First-principles data

With r2SCAN meta-GGA, we obtain for WMoPtSi3 (Amm2, No. 38) a V/N of 14.2 Å³ per atom.